Computed values

1. tetragonal CaLa2S4 (I-42d): DFT (r2SCAN) powder d_eff 4.35 pm/V, largest second-harmonic generation d coefficient for all-parallel polarisations 5.94 pm/V, Miller's ratio 0.024 pm/V
2. LaSb5O12 (R-3m), at 300 K: DFT (r2SCAN) lattice thermal conductivity along the a axis 6.1 W/m-K, κ_L along b 6.1 W/m-K, lattice thermal conductivity along [001] 3.6 W/m-K
3. monoclinic MnS3O9 (Cc): r²SCAN+U and HSE06 frequency of the strongest IR mode 1282 1/cm, IR intensity of the most intense mode 1133 km/mol, total IR intensity 7179 km/mol, highest polar longitudinal optical phonon frequency 1369 1/cm
4. triclinic BiTiNbO6 (P1): DFT (r2SCAN) powder d_eff 2.84 pm/V, largest second-harmonic generation d coefficient for all-parallel polarisations 5.94 pm/V, Miller's ratio 0.032 pm/V